La₂PtAl (R3m, No. 160), (112̄0) face, slab thickness = 13.6 Å by GGA-PBEsol -> work function 3.33 eV
Fe4Co3PtNi2 (Amm2), (010) surface, 7.2 Å film by HISS -> work function 4.17 eV
Co₂AgAl (P3m1, No. 156), (112̄0) face, slab thickness = 8.1 Å by r2SCAN+rVV10 -> work function 4.39 eV
Ca8Mg2Rh (C2/m), (001) surface, 6.7 Å film by r2SCAN+SOC -> work function 3.04 eV
MoIr3Al2 (P4/mmm), (110) surface, 6.1 Å film by r2SCAN+SOC -> work function 4.87 eV
IrAl₃ (P4₂/mnm, No. 136), (100) face, slab thickness = 16.3 Å by LDA -> work function 4.74 eV
Au₄Si (I4̄2m, No. 121), (110) face, slab thickness = 12.0 Å by GGA-PBEsol -> work function 4.60 eV
AgCu₉ (Cmmm, No. 65), (100) face, slab thickness = 7.3 Å by r2SCAN+SOC -> work function 4.49 eV
PdNb₂Te₆, substitutional Mo impurity at the Nb site in a sheet, 1/6 substitution by HSE -> work function 4.73 eV
Ti₆IrCo (I4/mmm, No. 139), (100) face, slab thickness = 4.3 Å by r²SCAN -> work function 4.07 eV
Zr₂Ta₂WC₅ (C2/m, No. 12), (100) face, slab thickness = 18.4 Å by vdW-DF3-opt2 -> work function 4.47 eV
ScZr₂Ni₂ (P4/mbm, No. 127), (100) face, slab thickness = 14.5 Å by HSE -> work function 3.81 eV
CeIr₂Ge₂ (P4/nmm, No. 129), (100) face, slab thickness = 6.3 Å by GGA-PBEsol -> work function 4.11 eV
NiNbO₄ (C2/m, No. 12), (100) face, slab thickness = 11.4 Å by optPBE-vdW (remark: doubtful) -> work function 6.29 eV
MgGa₂Al₂ (I4/mmm, No. 139), (100) face, slab thickness = 10.3 Å by r2SCAN+SOC -> work function 4.37 eV
Co₃Pt₂Al, (110) film, thickness ≈ 8 Å, indexed as {110} in the underlying tetragonal cell, Cu substituted for the outermost Al by r²SCAN -> work function 4.95 eV
Sc₃C (R3̄m, No. 166), (112̄0) face, slab thickness = 8.2 Å by r2SCAN+rVV10 -> work function 3.19 eV
L21 Co₂MnGa, (110) face, slab thickness = 8.0 Å by rSCAN -> work function 4.80 eV
Zr2BN (Cmcm), (100) surface, 8.3 Å film by r²SCAN -> work function 3.59 eV
orthorhombic copper germanide, (001) face, slab thickness = 13.5 Å by GGA-PBEsol -> work function 4.62 eV [observed: Cu3Ge (ε1, orthorhombic, Pmmn): work function = 4.47 eV (film, epitaxial on c-plane sapphire, average, calibrated against HOPG, KPFM)]
HfTa₃WC₅ (I4mm, No. 107), (110) face, slab thickness = 8.9 Å by GGA-PBEsol -> work function 3.67 eV
MnGaSi (I4/mmm, No. 139), (110) face, slab thickness = 8.3 Å by HSE (remark: doubtful) -> work function 4.38 eV
TaNb₃C₂ (Pmn2₁, No. 31), (100) face, slab thickness = 9.2 Å by LDA -> work function 3.36 eV
Sr₃Co₂O₄Cl₂, (101) film, thickness: approx. 8 Å by r²SCAN (remark: doubtful) -> work function 3.68 eV